Q: What does PBEsol give for the neutral Ir_Al defect in Ta2IrAl3 (space group No. 194) (36 atoms/cell)?
A: The density of states N(E) averaged over approximately EF ± 0.4 eV is 0.558 states/eV per atom.

Q: What does r2SCAN+rVV10 give for ordered RbI0.25Cl1.75 (space group No. 38)?
A: The formation enthalpy is -1.53 eV atom⁻¹.

Q: What does PBEsol give for the Si_Al defect (8-fold site) in HfNi4Al3 (space group No. 166) (substitution level 1/12)?
A: The density of states N(E) averaged over approximately EF ± 0.4 eV is 0.540 states/eV per atom.

Q: What does r2SCAN+rVV10 give for the neutral v_Na defect in bcc Na (32 atoms/cell) (remark: doubtful)?
A: The density of states N(E) averaged over approximately EF ± 0.4 eV is 0.524 states/eV per atom.

Q: What does r2SCAN give for Ga4BP5 (space group R3m)?
A: The cell parameter a is 3.737 angstrom and the c lattice constant is 46.00 angstrom.

Task: estimate the LAK result for TaTiV2Si2 (space group No. 99).
Answer: density of states N(E) averaged over approximately EF ± 0.4 eV 0.435 states/eV per atom

Task: estimate the PBEsol result for a neutral Ni vacancy in MoCo2Ni (space group I4/mmm) (32-atom cell, from the pure elements) (remark: doubtful: the cells may differ in a second way, such as a distortion that only some of them made, so their differences needn't come from the stated change).
Answer: defect formation energy 1.92 eV

Q: What does r2SCAN give for the Al_Si defect in Sr2Ir2GaSi (space group No. 99) (substitution level 1/4)?
A: The density of states N(E) averaged over approximately EF ± 0.4 eV is 0.421 states/eV per atom.

Task: estimate the TM result for the (11-20) surface of Ti3InS6 (space group R-3) (11.6 Å film).
Answer: calculated band gap 0.00 eV

Q: What does PET-OMAD-S (machine-learned potential) give for the S_As defect (site 1 of 5) in In5GaAs5Sb (space group No. 8) (substitution level 1/15)?
A: The substitutional energy is -0.51 eV.

Task: estimate the r2SCAN+SOC result for Sc5Rh6Ga (001) (space group No. 71) (13.3 Å thick film).
Answer: E_vac − EF 4.04 eV

Q: What does PBEsol give for the Ti_Zr defect (3-fold site) in Zr3AlC2 MAX phase (substitution level 1/24)?
A: The substitutional energy is 0.14 eV.

Task: estimate the HSE06 result for tetragonal scheelite BiVO4 (space group No. 88).
Answer: calculated widest gap in the density of states around EF 3.300 eV and calculated energy gap between occupied and unoccupied states 3.300 eV

Q: What does r2SCAN+D3(BJ)-ATM give for the Sc_Ti defect in TiV5 (space group No. 12) (substitution level 1/4)?
A: The substitutional energy is 0.89 eV.

Task: estimate the r2SCAN+D3(BJ) result for a sheet of Ag2TeI6 (space group P-31m) (4 layers).
Answer: cleavage energy Ecl 0.22 J/m2

Task: estimate the PBEsol result for Ag2In2Sn (space group No. 127) (remark: doubtful).
Answer: density of states N(E) averaged over approximately EF ± 0.2 eV 0.455 states/eV per atom

Task: estimate the r2SCAN result for the neutral Hg_i defect in Cd5Hg3Se6Te2 (space group No. 1) (32-site supercell, all Δμ = 0 relative to the elemental phases).
Answer: defect formation energy 1.78 eV

Task: estimate the HISS result for BeAg2SnS4 (100) (space group No. 121) (10.5 Å thick film).
Answer: calculated band gap 1.93 eV

Task: estimate the LDA result for In8Se7S (space group P3m1).
Answer: calculated energy gap between occupied and unoccupied states 0.187 eV

Task: estimate the PBEsol+DMFT result for Rh3Sn (111) (space group No. 221) (4.5 Å thick film).
Answer: calculated band gap 0.00 eV

Q: What does HISS give for ordered ZnS0.8Te0.2 (100) (space group No. 82) (4.3 Å thick film)?
A: The calculated Eg (direct) is 3.319 eV.

Task: estimate the r2SCAN+rVV10 result for the Ag_Cu defect (6-fold site) in ScCu5 (space group No. 191) (substitution level 1/30).
Answer: substitutional energy 0.55 eV

Q: What does PBEsol+DMFT give for the neutral Va_V defect (site 1 of 2) in V4C2PS (space group No. 187) (32 atoms/cell)?
A: The maximum PM-phase persistent d-shell moment is 0.202 μB and the max. instantaneous d moment is 1.791 μB.

Q: What does r2SCAN give for MgSc5Ir4 (110) (space group No. 123) (6.6 Å thick film)?
A: The surface formation energy is 1.69 J/m2.